Calculated properties

Crystal & Symmetry & Case & Functional & Result & expt. \\
\hline
B20 rhenium monosilicide & - & - & DFT-PBEsol & formation energy -0.36 eV/atom & formation enthalpy -52.7 kJ/mol (298 K) \\
Sr$_{23}$PbNb$_4$O$_{32}$ & Cm, no. 8 & - & DFT (r2SCAN) & magnetic moment 0.00 μB/atom & - \\
In$_2$AlSb$_3$ & I$\bar{4}$m2, no. 119 & interstitial nickel & r²SCAN+rVV10, against HSE06's band edges & defect's donor level, below the conduction-band bottom 0.84 eV; defect's deepest level, from the nearer band edge 0.10 eV & - \\
YTh$_2$ & P$\bar{6}$m2, no. 187 & - & DFT (r2SCAN) & formation energy 0.03 eV/atom & - \\